DFT results

1. magnesium monoxide (MgO), Pt replacing Mg, charge +1, spin 1/2, about D4h symmetry, nucleus: Mg with 6 O at 2.07 to 2.15 Å, 3.01 Å from the atom with the most spin, mean of 8 alike: r2SCAN on HSE06 geometries (remark: the isotropic part lacks core polarization) isotropic ²⁵Mg hyperfine coupling a 0.65 MHz, axial ²⁵Mg hyperfine coupling b (A∥ = a + 2b) -0.11 MHz